Relaxed structures from a DFT study of Cl substituting for Si at the coincidence interface of C54 TiSi2(001) with N-terminated TiN(111)

They can include metastable forms and reference structures, such as a clean host or a free molecule. Learned potentials proposed many of the starting structures, and made any amorphous part.

A slab (N76Si80Ti97), relaxed in r2SCAN with the first 59 atoms held:
253
Lattice="11.873 4.1324 0 2.3153 12.3972 0 0 0 33.91" pbc="T T F"
Ti 6.746 12.921 12.448
Ti 1.578 0.713 12.522
Ti 6.043 2.951 12.542
Ti 7.681 5.336 12.515
Ti 4.798 5.538 12.549
Ti 12.162 7.48 12.549
Ti 9.275 7.725 12.517
Ti 6.421 7.929 12.505
Ti 3.5 8.15 12.505
Ti 7.993 10.312 12.549
Ti 5.175 10.5 12.481
Ti 3.167 3.127 12.57
Ti 10.599 5.1 12.567
Ti 1.856 5.755 12.616
Ti 10.864 10.109 12.579
Ti 2.295 10.737 12.608
Ti 12.488 12.507 12.615
Ti 9.603 12.75 12.583
Ti 11.27 15.127 12.567
N 4.554 2.164 13.589
N 1.678 2.338 13.645
N 10.671 6.753 13.614
N 7.794 7.007 13.595
N 2.052 7.411 13.627
N 6.182 4.607 13.705
N 6.521 9.55 13.667
N 10.901 11.841 13.749
N 5.36 12.186 13.702
N 9.073 4.479 13.825
N 9.327 9.389 13.814
N 3.772 9.729 13.78
N 8.017 12.063 13.768
N 2.46 12.357 13.805
N 9.78 14.42 13.758
N 12.162 9.112 13.855
N 12.675 14.261 13.866
N 3.288 4.793 14.218
N 4.884 7.175 14.187
Si 6.691 12.444 15.05
Si 4.202 8.616 15.145
Ti 4.228 11.303 15.128
Ti 9.151 11.1 15.164
Ti 4.386 2.995 15.349
Si 9.044 5.598 15.298
Si 4.327 5.831 15.348
Ti 6.818 7.095 15.321
Ti 11.35 15.359 15.311
Si 1.913 1.937 15.376
Si 6.701 4.378 15.406
Ti 11.506 7.205 15.37
Si 9.211 8.439 15.38
Si 6.61 9.917 15.395
Si 11.436 12.152 15.444
Si 13.279 13.705 15.445
Si 9.079 14.273 15.39
Si 11.72 4.642 15.452
Ti 1.909 7.104 15.523
Si 11.635 9.757 15.483
Si 2.072 4.324 15.581
N 0.057 0.026 6.519
N 4.558 2.206 6.512
N 1.672 2.425 6.52
N 9.057 4.37 6.523
N 6.173 4.591 6.523
N 3.288 4.813 6.53
N 10.67 6.77 6.522
N 7.788 6.981 6.512
N 4.9 7.196 6.518
N 2.019 7.417 6.542
N 12.283 9.168 6.538
N 9.408 9.379 6.518
N 6.522 9.592 6.503
N 3.632 9.807 6.517
N 11.026 11.769 6.539
N 8.145 11.99 6.509
N 5.254 12.208 6.5
N 12.634 14.158 6.536
N 9.763 14.379 6.526
Ti 3.053 1.476 7.331
Ti 12.047 5.822 7.349
Ti 9.166 6.039 7.343
Ti 6.284 6.261 7.342
Ti 7.902 8.651 7.332
Ti 5.017 8.867 7.333
Ti 9.516 11.044 7.347
Ti 6.636 11.263 7.318
Ti 3.754 11.476 7.332
Ti 8.251 13.658 7.337
Ti 7.55 3.651 7.351
Ti 4.666 3.869 7.351
Ti 1.787 4.086 7.361
Ti 3.4 6.478 7.363
Ti 10.783 8.431 7.354
Ti 2.137 9.083 7.37
Ti 12.395 10.827 7.383
Ti 11.133 13.433 7.368
Ti 12.748 15.825 7.355
N 1.559 0.751 8.874
N 6.064 2.924 8.876
N 3.172 3.152 8.881
N 10.56 5.099 8.886
N 7.687 5.311 8.88
N 4.786 5.532 8.894
N 1.904 5.752 8.906
N 12.167 7.501 8.886
N 9.288 7.712 8.881
N 6.401 7.917 8.867
N 3.519 8.138 8.885
N 10.9 10.106 8.91
N 8.028 10.32 8.868
N 5.136 10.54 8.857
N 2.256 10.748 8.89
N 12.513 12.495 8.912
N 9.646 12.714 8.892
N 6.759 12.938 8.865
N 11.266 15.103 8.9
Ti 4.561 2.233 10.019
Ti 1.671 2.424 10.042
Ti 9.066 4.372 10.035
Ti 10.676 6.762 10.037
Ti 7.778 6.968 10.024
Ti 4.897 7.191 10.023
Ti 9.405 9.376 10.03
Ti 6.517 9.589 10.017
Ti 3.638 9.8 10.035
Ti 8.146 11.988 10.008
Ti 5.25 12.2 9.986
Ti 9.764 14.391 10.037
Ti 6.174 4.596 10.071
Ti 3.294 4.815 10.069
Ti 2.022 7.401 10.095
Ti 12.288 9.165 10.065
Ti 11.026 11.773 10.091
Ti 2.379 12.409 10.06
Ti 12.65 14.152 10.068
N 6.644 11.252 11.228
N 3.058 1.485 11.259
N 7.57 3.651 11.299
N 4.665 3.881 11.309
N 1.793 4.09 11.32
N 12.067 5.813 11.29
N 9.186 6.041 11.294
N 6.273 6.252 11.291
N 3.397 6.466 11.327
N 10.784 8.451 11.298
N 7.893 8.651 11.267
N 5.026 8.847 11.255
N 2.135 9.08 11.327
N 9.499 11.059 11.322
N 3.772 11.46 11.295
N 11.129 13.45 11.332
N 8.259 13.67 11.263
N 12.772 15.82 11.328
N 12.388 10.828 11.353
Ti 3.097 9.15 17.378
Ti 7.899 9.161 17.439
Si 7.859 11.895 17.413
Ti 5.543 13.33 17.411
Ti 10.284 5.03 17.458
Ti 5.526 5.077 17.502
Si 3.235 6.425 17.531
Si 5.502 7.819 17.483
Si 10.284 10.527 17.52
Si 5.527 10.668 17.48
Si 3.07 11.868 17.454
Ti 10.241 13.292 17.456
Si 12.649 14.77 17.518
Si 0.858 2.332 17.609
Si 5.584 2.332 17.581
Si 3.188 3.636 17.582
Si 7.852 3.645 17.56
Si 7.988 6.452 17.555
Si 10.261 7.732 17.566
Ti 12.715 9.164 17.656
Si 12.577 11.844 17.691
Ti 3.184 5.05 19.637
Si 10.346 6.404 19.646
Si 3.155 7.792 19.628
Si 7.875 7.789 19.627
Ti 5.53 9.209 19.613
Ti 10.31 9.162 19.648
Si 3.187 10.566 19.573
Si 7.924 10.58 19.594
Si 5.44 11.928 19.646
Si 10.248 11.893 19.644
Ti 7.87 13.284 19.639
Ti 0.836 0.857 19.655
Si 3.208 2.28 19.726
Si 0.839 3.575 19.743
Si 5.475 3.639 19.691
Si 10.207 3.668 19.659
Ti 7.894 5.057 19.715
Si 5.542 6.519 19.656
Ti 12.62 13.347 19.672
Si 10.246 14.713 19.68
Si 12.758 10.576 19.765
Si 11.427 5.487 21.705
Si 2.117 8.624 21.668
Si 11.557 8.575 21.717
Si 9.09 9.841 21.747
Si 4.294 9.976 21.734
Si 4.38 4.611 21.788
Si 2.006 5.439 21.834
Si 6.625 5.818 21.832
Ti 9.091 7.107 21.757
Si 6.755 8.563 21.789
Ti 6.722 11.239 21.781
Ti 11.497 11.229 21.844
Si 9.063 12.577 21.782
Si 6.572 13.781 21.759
Si 11.411 14.038 21.843
Ti 13.777 15.294 21.771
Ti 6.702 3.013 21.903
Si 9.111 4.383 21.859
Ti 4.322 7.183 21.926
Ti 1.952 2.852 22.002
Si 4.289 12.504 21.986
Si 4.444 3.011 23.429
Si 11.194 7.007 23.523
Si 1.85 7.148 23.507
Si 4.896 9.081 23.83
Si 6.842 4.679 23.909
Si 9.002 5.75 23.932
Si 9.177 8.564 23.872
Si 11.742 9.753 23.905
Si 7.126 9.921 23.928
Ti 9.428 11.157 23.935
Si 11.559 12.758 23.889
Si 9.216 13.726 23.86
Si 11.472 4.012 23.971
Ti 6.801 7.285 24.036
Si 2.412 9.86 24.145
Ti 11.27 15.456 24.086
Ti 5.536 13.324 24.19
Ti 2.734 4.784 24.277
Si 1.26 2.635 25.057
Ti 3.571 7.565 25.254
Ti 5.916 2.975 25.482
Si 5.167 5.5 25.457
Si 7.795 12.767 25.637
Si 3.494 12.607 25.734
Ti 10.737 5.575 25.763
Ti 10.955 8.402 25.824
Si 12.918 12.587 26.049
Si 8.327 8.133 26.078
Ti 10.36 13.165 26.082
Ti 7.796 5.52 26.178
Si 11.127 10.797 26.334
Ti 13.028 15.266 26.339
Si 8.732 10.671 26.466
Si 3.064 9.608 26.595
Si 8.192 3.135 26.717
Si 9.609 6.923 27.533

A slab (ClN76Si79Ti97), relaxed in r2SCAN with the first 59 atoms held:
253
Lattice="11.873 4.1324 0 2.3153 12.3972 0 0 0 33.91" pbc="T T F"
Ti 6.746 12.921 12.448
Ti 1.578 0.713 12.522
Ti 6.043 2.951 12.542
Ti 7.681 5.336 12.515
Ti 4.798 5.538 12.549
Ti 12.162 7.48 12.549
Ti 9.275 7.725 12.517
Ti 6.421 7.929 12.505
Ti 3.5 8.15 12.505
Ti 7.993 10.312 12.549
Ti 5.175 10.5 12.481
Ti 3.167 3.127 12.57
Ti 10.599 5.1 12.567
Ti 1.856 5.755 12.616
Ti 10.864 10.109 12.579
Ti 2.295 10.737 12.608
Ti 12.488 12.507 12.615
Ti 9.603 12.75 12.583
Ti 11.27 15.127 12.567
N 4.554 2.164 13.589
N 1.678 2.338 13.645
N 10.671 6.753 13.614
N 7.794 7.007 13.595
N 2.052 7.411 13.627
N 6.182 4.607 13.705
N 6.521 9.55 13.667
N 10.901 11.841 13.749
N 5.36 12.186 13.702
N 9.073 4.479 13.825
N 9.327 9.389 13.814
N 3.772 9.729 13.78
N 8.017 12.063 13.768
N 2.46 12.357 13.805
N 9.78 14.42 13.758
N 12.162 9.112 13.855
N 12.675 14.261 13.866
N 3.288 4.793 14.218
N 4.884 7.175 14.187
Si 6.691 12.444 15.05
Si 4.202 8.616 15.145
Ti 4.228 11.303 15.128
Ti 9.151 11.1 15.164
Ti 4.386 2.995 15.349
Si 9.044 5.598 15.298
Si 4.327 5.831 15.348
Ti 6.818 7.095 15.321
Ti 11.35 15.359 15.311
Si 1.913 1.937 15.376
Si 6.701 4.378 15.406
Ti 11.506 7.205 15.37
Si 9.211 8.439 15.38
Si 6.61 9.917 15.395
Si 11.436 12.152 15.444
Si 13.279 13.705 15.445
Si 9.079 14.273 15.39
Si 11.72 4.642 15.452
Ti 1.909 7.104 15.523
Si 11.635 9.757 15.483
Si 2.072 4.324 15.581
N 0.057 0.026 6.519
N 4.558 2.206 6.512
N 1.672 2.425 6.52
N 9.057 4.37 6.523
N 6.173 4.591 6.523
N 3.288 4.813 6.53
N 10.67 6.77 6.522
N 7.788 6.981 6.512
N 4.9 7.196 6.518
N 2.019 7.417 6.542
N 12.283 9.168 6.538
N 9.408 9.379 6.518
N 6.522 9.592 6.503
N 3.632 9.807 6.517
N 11.026 11.769 6.539
N 8.145 11.99 6.509
N 5.254 12.208 6.5
N 12.634 14.158 6.536
N 9.763 14.379 6.526
Ti 3.053 1.476 7.331
Ti 12.047 5.822 7.349
Ti 9.166 6.039 7.343
Ti 6.284 6.261 7.342
Ti 7.902 8.651 7.332
Ti 5.017 8.867 7.333
Ti 9.516 11.044 7.348
Ti 6.636 11.263 7.318
Ti 3.754 11.476 7.332
Ti 8.251 13.658 7.337
Ti 7.55 3.651 7.351
Ti 4.666 3.869 7.351
Ti 1.787 4.086 7.361
Ti 3.4 6.478 7.363
Ti 10.783 8.431 7.354
Ti 2.137 9.083 7.37
Ti 12.395 10.827 7.383
Ti 11.133 13.433 7.368
Ti 12.748 15.825 7.356
N 1.559 0.751 8.874
N 6.064 2.924 8.876
N 3.172 3.153 8.881
N 10.56 5.099 8.886
N 7.686 5.311 8.88
N 4.787 5.532 8.894
N 1.904 5.752 8.906
N 12.167 7.501 8.886
N 9.288 7.712 8.881
N 6.401 7.917 8.867
N 3.519 8.138 8.885
N 10.9 10.106 8.91
N 8.028 10.32 8.868
N 5.136 10.54 8.858
N 2.256 10.748 8.889
N 12.513 12.495 8.912
N 9.646 12.714 8.892
N 6.759 12.938 8.865
N 11.265 15.103 8.9
Ti 4.561 2.233 10.019
Ti 1.671 2.425 10.042
Ti 9.067 4.372 10.035
Ti 10.676 6.762 10.038
Ti 7.778 6.968 10.024
Ti 4.896 7.191 10.023
Ti 9.405 9.376 10.03
Ti 6.517 9.588 10.017
Ti 3.638 9.8 10.036
Ti 8.146 11.988 10.008
Ti 5.249 12.2 9.985
Ti 9.764 14.391 10.037
Ti 6.174 4.596 10.07
Ti 3.294 4.816 10.069
Ti 2.022 7.402 10.095
Ti 12.289 9.165 10.065
Ti 11.026 11.773 10.091
Ti 2.378 12.409 10.06
Ti 12.651 14.152 10.068
N 6.644 11.252 11.228
N 3.058 1.486 11.259
N 7.57 3.651 11.299
N 4.665 3.881 11.309
N 1.793 4.09 11.321
N 12.067 5.813 11.29
N 9.186 6.042 11.294
N 6.273 6.252 11.291
N 3.397 6.466 11.327
N 10.784 8.451 11.299
N 7.893 8.651 11.267
N 5.026 8.847 11.256
N 2.134 9.08 11.328
N 9.499 11.059 11.322
N 3.772 11.46 11.295
N 11.129 13.45 11.332
N 8.259 13.67 11.264
N 12.772 15.82 11.328
N 12.389 10.828 11.353
Ti 3.093 9.146 17.378
Ti 7.897 9.154 17.416
Si 5.508 10.648 17.448
Si 7.868 11.899 17.392
Ti 5.55 13.34 17.381
Ti 10.286 5.029 17.457
Ti 5.526 5.077 17.511
Si 3.232 6.426 17.539
Si 7.982 6.445 17.548
Si 5.497 7.817 17.494
Si 10.29 10.516 17.526
Si 3.06 11.861 17.455
Ti 10.243 13.286 17.462
Si 12.646 14.766 17.526
Si 5.581 2.348 17.59
Si 0.865 2.352 17.611
Si 3.191 3.65 17.577
Si 7.852 3.639 17.567
Si 10.262 7.733 17.572
Ti 12.713 9.166 17.669
Si 12.579 11.838 17.703
Si 7.969 10.567 19.526
Si 5.469 11.94 19.544
Ti 0.774 0.872 19.638
Ti 3.176 5.051 19.649
Si 10.36 6.406 19.642
Si 3.139 7.788 19.635
Si 7.878 7.8 19.591
Ti 5.526 9.225 19.617
Si 3.178 10.555 19.585
Ti 7.882 13.269 19.62
Si 3.2 2.287 19.693
Si 5.462 3.634 19.724
Si 10.198 3.679 19.662
Ti 7.889 5.06 19.718
Si 5.522 6.523 19.67
Ti 10.335 9.153 19.67
Si 10.282 11.873 19.665
Ti 12.63 13.343 19.684
Si 10.268 14.708 19.696
Si 0.806 3.58 19.778
Si 12.735 10.576 19.797
Ti 6.773 11.218 21.629
Ti 9.048 7.058 21.694
Si 6.784 8.545 21.749
Si 2.124 8.665 21.686
Si 9.09 9.859 21.74
Si 4.306 12.571 21.667
Si 6.542 13.729 21.726
Ti 13.793 15.399 21.739
Si 4.358 4.68 21.82
Si 1.938 5.401 21.821
Si 6.614 5.825 21.83
Si 4.334 9.978 21.797
Si 9.105 12.567 21.8
Ti 6.722 3.003 21.913
Si 9.127 4.401 21.865
Si 11.44 5.747 21.866
Si 11.439 8.316 21.866
Ti 11.489 11.181 21.939
Si 11.417 13.965 21.858
Ti 4.31 7.245 21.958
Ti 2.001 2.839 22.071
Si 4.507 2.961 23.327
Si 1.799 7.093 23.46
Si 9.348 8.443 23.657
Si 6.897 9.949 23.785
Si 11.447 4.261 23.916
Si 6.947 4.729 23.885
Si 1.902 9.983 23.872
Ti 5.046 11.916 23.924
Si 9.221 13.725 23.878
Si 9.218 5.854 24.036
Ti 6.79 7.318 23.997
Si 4.738 9.032 23.994
Ti 9.344 11.095 24.01
Ti 11.357 15.38 24.022
Si 11.656 9.534 24.053
Si 11.591 12.72 24.081
Ti 2.901 4.787 24.249
Si 0.72 3.22 24.438
Si 2.945 2.088 24.957
Ti 5.873 3.085 25.441
Si 5.134 5.647 25.423
Ti 3.21 7.618 25.42
Si 7.416 12.944 25.4
Si 8.024 9.059 25.66
Si 3.547 10.128 25.707
Ti 10.366 7.966 25.794
Si 3.255 12.471 25.906
Ti 10.336 4.819 26.109
Ti 7.676 5.587 26.112
Ti 10.164 13.059 26.138
Ti 12.85 14.324 26.178
Si 10.727 10.414 26.408
Si 12.586 11.87 26.404
Si 8.325 3.168 26.599
Si 8.4 11.152 26.682
Cl 9.526 6.514 27.679

A slab (N76Si80Ti97), relaxed in r2SCAN with the first 59 atoms held:
253
Lattice="11.873 4.1324 0 2.3153 12.3972 0 0 0 33.91" pbc="T T F"
Ti 6.746 12.921 12.448
Ti 1.578 0.713 12.522
Ti 6.043 2.951 12.542
Ti 7.681 5.336 12.515
Ti 4.798 5.538 12.549
Ti 12.162 7.48 12.549
Ti 9.275 7.725 12.517
Ti 6.421 7.929 12.505
Ti 3.5 8.15 12.505
Ti 7.993 10.312 12.549
Ti 5.175 10.5 12.481
Ti 3.167 3.127 12.57
Ti 10.599 5.1 12.567
Ti 1.856 5.755 12.616
Ti 10.864 10.109 12.579
Ti 2.295 10.737 12.608
Ti 12.488 12.507 12.615
Ti 9.603 12.75 12.583
Ti 11.27 15.127 12.567
N 4.554 2.164 13.589
N 1.678 2.338 13.645
N 10.671 6.753 13.614
N 7.794 7.007 13.595
N 2.052 7.411 13.627
N 6.182 4.607 13.705
N 6.521 9.55 13.667
N 10.901 11.841 13.749
N 5.36 12.186 13.702
N 9.073 4.479 13.825
N 9.327 9.389 13.814
N 3.772 9.729 13.78
N 8.017 12.063 13.768
N 2.46 12.357 13.805
N 9.78 14.42 13.758
N 12.162 9.112 13.855
N 12.675 14.261 13.866
N 3.288 4.793 14.218
N 4.884 7.175 14.187
Si 6.691 12.444 15.05
Si 4.202 8.616 15.145
Ti 4.228 11.303 15.128
Ti 9.151 11.1 15.164
Ti 4.386 2.995 15.349
Si 9.044 5.598 15.298
Si 4.327 5.831 15.348
Ti 6.818 7.095 15.321
Ti 11.35 15.359 15.311
Si 1.913 1.937 15.376
Si 6.701 4.378 15.406
Ti 11.506 7.205 15.37
Si 9.211 8.439 15.38
Si 6.61 9.917 15.395
Si 11.436 12.152 15.444
Si 13.279 13.705 15.445
Si 9.079 14.273 15.39
Si 11.72 4.642 15.452
Ti 1.909 7.104 15.523
Si 11.635 9.757 15.483
Si 2.072 4.324 15.581
N 0.057 0.026 6.519
N 4.558 2.206 6.512
N 1.672 2.425 6.52
N 9.057 4.37 6.523
N 6.173 4.591 6.523
N 3.288 4.813 6.53
N 10.67 6.77 6.522
N 7.788 6.981 6.512
N 4.9 7.196 6.518
N 2.019 7.417 6.542
N 12.283 9.168 6.538
N 9.408 9.379 6.518
N 6.522 9.592 6.503
N 3.632 9.807 6.517
N 11.026 11.769 6.539
N 8.145 11.99 6.509
N 5.254 12.208 6.5
N 12.634 14.158 6.536
N 9.763 14.379 6.526
Ti 3.053 1.476 7.331
Ti 12.047 5.822 7.349
Ti 9.166 6.039 7.343
Ti 6.284 6.261 7.342
Ti 7.902 8.651 7.332
Ti 5.017 8.867 7.333
Ti 9.516 11.044 7.348
Ti 6.636 11.263 7.318
Ti 3.754 11.476 7.332
Ti 8.251 13.658 7.337
Ti 7.55 3.651 7.351
Ti 4.666 3.869 7.351
Ti 1.787 4.086 7.361
Ti 3.4 6.478 7.363
Ti 10.783 8.431 7.354
Ti 2.137 9.083 7.37
Ti 12.395 10.827 7.383
Ti 11.133 13.433 7.368
Ti 12.748 15.825 7.355
N 1.559 0.751 8.874
N 6.064 2.924 8.876
N 3.172 3.152 8.881
N 10.56 5.099 8.886
N 7.686 5.311 8.88
N 4.786 5.532 8.894
N 1.904 5.752 8.906
N 12.167 7.501 8.886
N 9.288 7.712 8.881
N 6.401 7.917 8.867
N 3.519 8.138 8.886
N 10.9 10.106 8.91
N 8.028 10.32 8.868
N 5.136 10.54 8.858
N 2.256 10.748 8.89
N 12.513 12.495 8.912
N 9.646 12.714 8.892
N 6.759 12.938 8.865
N 11.265 15.103 8.901
Ti 4.561 2.233 10.019
Ti 1.671 2.424 10.042
Ti 9.066 4.372 10.035
Ti 10.676 6.762 10.038
Ti 7.778 6.968 10.024
Ti 4.896 7.191 10.023
Ti 9.405 9.376 10.03
Ti 6.517 9.589 10.017
Ti 3.638 9.8 10.036
Ti 8.146 11.988 10.008
Ti 5.25 12.2 9.986
Ti 9.764 14.391 10.037
Ti 6.174 4.596 10.07
Ti 3.294 4.815 10.069
Ti 2.022 7.401 10.095
Ti 12.289 9.164 10.065
Ti 11.026 11.773 10.091
Ti 2.378 12.409 10.059
Ti 12.651 14.152 10.068
N 6.644 11.252 11.228
N 3.058 1.486 11.259
N 7.57 3.651 11.299
N 4.665 3.881 11.309
N 1.793 4.09 11.321
N 12.067 5.813 11.29
N 9.186 6.041 11.294
N 6.273 6.252 11.291
N 3.397 6.466 11.327
N 10.784 8.451 11.298
N 7.893 8.651 11.267
N 5.026 8.847 11.256
N 2.134 9.08 11.327
N 9.499 11.059 11.322
N 3.772 11.46 11.295
N 11.129 13.45 11.332
N 8.259 13.67 11.264
N 12.772 15.82 11.328
N 12.388 10.828 11.353
Ti 3.094 9.149 17.38
Ti 7.897 9.152 17.422
Si 7.868 11.887 17.393
Ti 5.551 13.334 17.381
Ti 10.286 5.032 17.462
Ti 5.526 5.081 17.508
Si 3.236 6.433 17.537
Si 5.497 7.818 17.499
Si 10.287 10.517 17.516
Si 5.509 10.646 17.457
Si 3.06 11.865 17.467
Ti 10.245 13.29 17.456
Si 12.652 14.772 17.532
Si 0.861 2.339 17.613
Si 5.58 2.352 17.576
Si 3.192 3.647 17.57
Si 7.858 3.648 17.564
Si 7.982 6.451 17.559
Si 10.261 7.725 17.574
Ti 12.714 9.168 17.665
Si 12.583 11.849 17.701
Si 7.972 10.558 19.549
Ti 3.171 5.047 19.635
Si 3.141 7.787 19.647
Si 7.875 7.8 19.618
Ti 5.521 9.224 19.628
Si 3.187 10.558 19.601
Si 5.478 11.93 19.562
Si 10.282 11.875 19.644
Ti 7.887 13.271 19.593
Ti 0.777 0.875 19.66
Si 3.207 2.28 19.674
Si 5.461 3.638 19.706
Si 10.2 3.687 19.672
Ti 7.888 5.062 19.724
Si 10.345 6.408 19.66
Si 5.519 6.525 19.673
Ti 10.335 9.153 19.652
Ti 12.634 13.348 19.69
Si 10.268 14.711 19.679
Si 0.807 3.582 19.764
Si 12.739 10.583 19.785
Si 2.137 8.682 21.705
Si 9.108 9.787 21.749
Ti 6.786 11.204 21.675
Si 4.319 12.545 21.694
Si 9.089 12.573 21.749
Si 6.559 13.715 21.693
Si 4.348 4.686 21.799
Si 1.936 5.401 21.805
Si 6.622 5.83 21.823
Ti 9.048 7.067 21.753
Si 11.431 8.309 21.821
Si 6.784 8.571 21.776
Si 4.346 9.985 21.828
Ti 13.788 15.415 21.756
Ti 6.709 3 21.878
Si 9.107 4.414 21.89
Si 11.435 5.753 21.897
Ti 11.48 11.184 21.907
Si 11.408 13.975 21.852
Ti 2.031 2.829 22.015
Ti 4.316 7.26 21.981
Si 4.515 2.95 23.29
Si 1.768 7.084 23.457
Si 9.142 8.472 23.847
Si 9.167 13.732 23.835
Si 6.842 4.686 23.875
Si 11.589 9.535 23.936
Si 7.079 9.915 23.913
Si 1.873 9.964 23.875
Ti 9.362 11.155 23.886
Si 11.378 4.234 23.979
Ti 6.703 7.288 23.996
Ti 5.099 11.944 23.979
Ti 11.302 15.364 24.019
Si 9.095 5.783 24.057
Si 4.828 9.12 24.052
Si 11.559 12.742 24.079
Ti 2.892 4.768 24.21
Si 0.756 3.15 24.264
Si 2.986 2.103 24.942
Si 5.02 5.616 25.415
Ti 3.186 7.678 25.395
Si 7.365 12.838 25.398
Ti 5.782 3.042 25.456
Si 3.518 10.185 25.699
Ti 10.729 8.085 25.824
Si 3.215 12.527 25.93
Ti 7.519 5.528 26.138
Si 8.101 8.209 26.067
Ti 10.02 13.008 26.097
Ti 10.235 4.829 26.199
Ti 12.804 14.36 26.173
Si 10.72 10.502 26.343
Si 8.331 10.725 26.291
Si 12.57 11.932 26.389
Si 8.255 3.125 26.609
Si 9.328 6.812 27.477
